a free-standing (101) film of 8 cation layers cut from polar orthorhombic (Pca21) Hf0.5Zr0.5O2, polar axis c, Hf and Zr in alternate planes, with 3 NH3 taken up on each face per 37 Å² cell
functional: r²SCAN+rVV10
remark: not checked against measurements; it may have no barrier to the lower form; only metastable
ECN of cation layer 1 from the P+ surface: 6.2
ECN of cation layer 2 from the P+ surface: 6.6
ECN of cation layer 3 from the P+ surface: 6.6
ECN of cation layer 4 from the P+ surface: 6.6
ECN of cation layer 5 from the P+ surface: 6.5
ECN of cation layer 6 from the P+ surface: 6.5

a free-standing (111) film of 5 cation layers cut from cubic (Fm-3m) ZrO2, with 2 × (O replaced by 2 F) on each face per 45 Å² cell
functional: r²SCAN+rVV10
remark: not checked against measurements; the film left that phase as it relaxed, and what it became depends on the search
effective coordination number (ECoN) of cation layer 1, counted from the surface (average of the two surfaces): 5.5
effective coordination number (ECoN) of cation layer 2, counted from the surface (average of the two surfaces): 6.1
effective coordination number (ECoN) of cation layer 3, counted from the surface (average of the two surfaces): 6.2

a free-standing (001) film of 6 cation layers cut from tetragonal (P42/nmc) HfO2, indexed on a 3.6 × 3.6 × 5.2 Å cell, at +3% biaxial strain, bare
functional: r²SCAN+rVV10
remark: not checked against measurements; it may have no barrier to the lower form; only metastable
effective coordination number (ECoN) of cation layer 1, counted from the surface (average of the two surfaces): 4.9
effective coordination number (ECoN) of cation layer 2, counted from the surface (average of the two surfaces): 5.9
effective coordination number (ECoN) of cation layer 3, counted from the surface (average of the two surfaces): 5.9

freestanding 7-cation-layer (010) slab cleaved from bulk C2/m β-Ga2O3, indexed on a 12.2 × 3.0 × 5.8 Å cell, bare
functional: r²SCAN+rVV10
remark: not checked against measurements
effective coordination number (ECoN) of cation layer 1, counted from the surface (average of the two surfaces): 4.3
effective coordination number (ECoN) of cation layer 2, counted from the surface (average of the two surfaces): 4.5
effective coordination number (ECoN) of cation layer 3, counted from the surface (average of the two surfaces): 4.8
effective coordination number (ECoN) of cation layer 4, counted from the surface (average of the two surfaces): 4.9